[LDA] La2C2N4IBr (#6) (remark: doubtful: it includes the strain energy of another functional's geometry): energy of mixing ΔE_mix (reference states: LaCN2Br and LaCN2I, both in space group P21/m) = 6.208 meV per atom